DFT results

r2SCAN predicts that BiMgS₂Br in C2/m has a mean distance from Br to its 2 nearest neighbours of 2.680 Å.
HSE06 predicts that Ba4Mg2PdAuSn4 in Imm2 has a formation energy of -0.63 eV per atom.
r2SCAN gives HgMgSeTe in Cm a formation energy of -0.71 eV per atom.
optB88-vdW predicts that ScLuN₂ in P3m1 (remark: doubtful: it includes the strain energy of another functional's geometry) has a formation energy of -2.10 eV per atom.
r2SCAN gives TaAgCu2 in P4/mmm a volume of 14.6 Å³ per atom.
r2SCAN predicts that SnMg₃K₂P₄ in C222 has a lowest optical phonon at the zone centre (negative if imaginary) of 51.44 cm⁻¹, a mean lattice thermal conductivity at 300 K of 1.494 W/(m K) and a mean lattice thermal conductivity at 300 K with a single isotope of each element of 1.515 W/(m K).
r2SCAN predicts that SnSrSSe in Pmm2 has a calculated band gap of 0.49 eV.
HSE06 predicts that InAsS in P2₁/m (+1.6% [100] uniaxial strain) has a calculated band gap of 0.00 eV.
WC predicts that antifluorite Sr₂Si has a calculated smallest direct gap of 0.295 eV.
PBEsol on HSE06 bands + spin-orbit coupling predicts that GeS₂ in P4₂/nmc ([100]–[001] shear strain: +2.4%) has an electron mobility at 300 K (mean over directions) of 293.8 cm²/(V s).
PBEsol predicts that SnKH in P2₁/m has a transverse speed of sound in a polycrystal of 1.721 km/s and an elastic Debye temperature of 191.1 K.
TM gives rhombohedral FeBiO₃ (-1% [0001] uniaxial strain) a magnetic moment of 0.00 μB per atom. In the lab, FeBiO3 (perovskite) shows a saturation moment per atom of 0.01 μB (in a saturating field, 5 K, weak ferromagnetism of canted antiferromagnet, epitaxial film, SQUID magnetometry).
r2SCAN predicts that SnK₄GeSe₂Te₂ in Pm has a density of 3.340 g/cm³, a mean distance to the nearest neighbour of 2.889 Å, a lattice constant a of 9.061 Å, a lattice constant b of 4.395 Å, a lattice constant c of 9.716 Å and a β of the conventional cell of 102.1 °.
vdW-DF2 predicts that Pb₃ZrSr₄O₁₂ in P-1 (under biaxial strain of -1.6% in the (010) plane) has a calculated band gap of 1.51 eV.
r2SCAN+D3(BJ) gives BiSbSe₃ in Pmn2₁ a formation energy of -0.35 eV per atom.
r2SCAN+rVV10 gives Sc4GaAlN6 in Amm2 a calculated band gap of 0.96 eV.